Calculated properties

Task: estimate the r2SCAN+rVV10 result for USnTe4 in No. 36.
Answer: intralayer electron effective mass 3.2 mₑ, density of states effective mass for electrons 5.4 mₑ, conduction band effective density of states Nc at 300 K 3.2e+20 cm⁻³, separation between the lowest conduction band and the next one of the same spin 0.00 eV, energy of the opposite-spin conduction band minimum above the CBM 0.65 eV and effective mass of a hole (m*h) 0.84 mₑ

Task: estimate the r2SCAN meta-GGA result for Ni4InSn6 in I-42m.
Answer: real part of the relative permittivity at 633 nm -3.2 and absorptive part ε2 of the complex permittivity for 633 nm light 19

Task: estimate the r2SCAN meta-GGA result for Ti2TaNb8 in No. 12.
Answer: E_f 0.03 eV/atom

Task: estimate the r2SCAN meta-GGA result for Ag2VO2(AsO4) in P-1.
Answer: r2SCAN band gap without spin-orbit coupling 1.70 eV